First-principles data

When a regular C-C bond near the SiO2/4H-SiC interface (polar faces, model 4) (1.1 Å into the 4H-SiC from interface 1, the Si face, (0001), of 4H-SiC against SiO2, at a site bonded to 1 C + 3 Si) is calculated with TASK (remark: one site in one model; one charge is only metastable; the same calculation in HSE06 missed its lab check), the (0/-1) charge transition level above the VBM of 4H-SiC is 3.89 eV, the (0/-2) charge transition level above the VBM of 4H-SiC is 3.61 eV and the (-1/-2) charge transition level above the VBM of 4H-SiC is 3.32 eV.